First-principles data

Compound; Space group; Case; Method; Calculated widest gap near the Fermi level [eV]; Calculated gap between filled and empty levels [eV]
ordered Hf0.25Ti0.25Zr0.5O2; #121; neutral oxygen vacancy defect (Vac_O) (3-fold site), 24 atoms per supercell; PBE+U; 2.282; 0.856